Simulation summary

1. amorphous HfO2 with 6.7 OH per nm², reaction O-H* + HfCl4 → O-HfCl3* + HCl at a full inhibitor layer of butyl(dimethylamino)dimethylsilane (bound by SiMe2(nBu)(NMe2) + H* → SiC6H15* + C2H7N; 2.5 per nm²), less one molecule per cell,, 1.19 nm² cell: rev-vdW-DF2//r2SCAN+rVV10 (remark: not checked against measurements; one patch of a glass that a learned potential made) energy of the transition state with respect to the separated reactants -0.39 eV, transition-state energy relative to the adsorbed state 1.00 eV, ΔE_TS, inhibited minus uninhibited surface, each at its best site 0.92 eV, E(adsorbed products) − E(separated reactants) -0.51 eV, ΔE_rxn (separated reactants → separated products) -0.42 eV